Crystal & Space group & System & Functional & Remark & Result \\
\hline
orthorhombic germanium disulfide & No. 43 & (010) surface plane, 20.7 Å thick & GGA-PBEsol & - & electron affinity 4.50 eV \\
monoclinic HfZrPtSe$_6$ & No. 8 & two-dimensional (2D) nanosheet, 2 layers thick & LAK & - & electron affinity 4.61 eV \\
orthorhombic Ti$_2$NbCo$_8$Al & No. 69 & - & SevenNet-0 (machine-learned potential) & - & volume 12.1 Å³/atom \\
SrLaSi4 & I-4m2 & (100) surface, 8.7 Å film & DFT-LDA & - & density of states within about 0.2 eV of the Fermi level 0.524 states/eV per atom \\
La3Sb2S & P-3m1 & neutral S vacancy, 24-atom cell & SCAN & - & density of states within about 0.4 eV of the Fermi level 0.440 states/eV per atom \\
Co3Pt4Cu & P4/mmm & - & r²SCAN+rVV10 & - & density of states within about 0.2 eV of the Fermi level 0.689 states/eV per atom; spin polarisation near the Fermi level -54.66 %; largest spin moment on one atom 2.203 μB \\
triclinic TaNb$_5$As$_2$P$_4$ & No. 1 & neutral phosphorus vacancy (V$_\text{P}$) (site 3 of 4), simulation box of 48 atoms & HSE & - & calculated gap between filled and empty levels 0.000 eV \\
tetragonal MgFe$_4$Rh$_5$ & No. 123 & (110) surface plane, 8.4 Å thick & r²SCAN & - & net magnetic moment 1.78 μB/atom \\
Mn3Cr4Fe3CoSi5 & R3m & - & GGA-PBEsol & doubtful & calculated band gap 0.00 eV \\
tetragonal Hf$_4$TiN$_5$ & No. 87 & (110) surface plane, 5.0 Å thick & r²SCAN & - & density of states within about 0.2 eV of the Fermi level 0.436 states/eV per atom \\
monoclinic Ag$_5$CuAl$_4$ & No. 6 & magnesium atom occupying a silver lattice site (Mg$_\text{Ag}$) (site 4 of 5), sublattice concentration 1/20 & HSE & - & substitution energy -0.03 eV \\
Mg4GaSn5 & P4/mmm & (110) surface, 9.4 Å film & HSE & doubtful & density of states within about 0.2 eV of the Fermi level 0.288 states/eV per atom \\